DFT results

single adatom of Cu on Mo(110) with one quarter of its top-layer sites taken by Bi | DFT (PBEsol) (remark: not checked against measurements; the added element's arrangement is assumed) | hopping barrier along the easiest diffusion direction: 0.753 eV | E_exch, barrier for swapping with a top-layer atom: 1.300 eV
single adatom of Mo on Cu(111) with one quarter of its top-layer sites taken by Zn | DFT (PBEsol) (remark: not checked against measurements; the added element's arrangement is assumed) | hopping barrier along the easiest diffusion direction: 0.233 eV
single Ru adatom on Ru(0001) with a 3:1 Ru:Sn mixed surface layer | DFT (PBEsol) (remark: not checked against measurements; functionals disagree on its spin; the added element's arrangement is assumed) | hopping barrier along the easiest diffusion direction: 0.967 eV
single Rh adatom on Rh(111) with a 3:1 Rh:Ni mixed surface layer | DFT (PBEsol) (remark: not checked against measurements; functionals disagree on its spin; the added element's arrangement is assumed) | hopping barrier along the easiest diffusion direction: 0.261 eV
a single Cu adatom on Ta(110) with Zr in a quarter of its top layer | DFT (PBEsol) (remark: not checked against measurements; the added element's arrangement is assumed) | hopping barrier along the easiest diffusion direction: 0.692 eV
Ir/NiSi(010) (single adatom, clean surface, Pnma setting with b shortest) | r2SCAN+rVV10 (remark: this method missed its lab check on barriers; the adatom is metastable, as it's lower once it enters or rearranges the surface; probably depends on the cell's size; the thin slab distorts; the surface is metastable, as it has a lower form) | hopping barrier along the easiest diffusion direction: 1.832 eV | activation energy for adatom hopping in the second easiest direction: 3.136 eV
Pt_1 on W(110) | RPBE (remark: the same calculation in r2SCAN+rVV10 missed its lab check on barriers) | hopping barrier along the easiest diffusion direction: 0.550 eV
isolated Mo adatom on the clean, Ti-terminated TiN(111) surface | rev-vdW-DF2 (remark: the same calculation in r2SCAN+rVV10 missed its lab check on barriers; the search for paths was incomplete; a saddle lies slightly off the traced path; the program warned about an electronic state) | hopping barrier along the easiest diffusion direction: 0.208 eV